Computed values

DD-r²SCANH run on Ba3NF3 in P21/m, Se substituting for N, 1 in 4 finished: calculated widest gap near the Fermi level = 1.449 eV, calculated gap between filled and empty levels = 1.239 eV, net spin moment of the cell = 1 μB, largest spin moment on one atom = 0.032 μB
DFT-r2SCAN run on V6FeIr in Pm-3, No. 200, Mn substitutional on Fe (Mn_Fe), on 1 of 4 sublattice sites finished: substitution energy = 0.00 eV
PBEsol+D3(BJ) run on ordered Sn0.5Ge0.25Si0.25(001) slab in P21/m, No. 11, 14.0 Å layer with hydrogen surface passivation finished: calculated smallest direct gap = 0.361 eV
vdW-DF2 run on AuSnSb in R3, No. 146 (remark: doubtful: it includes the strain energy of another functional's geometry) finished: energy of formation = 0.14 eV/atom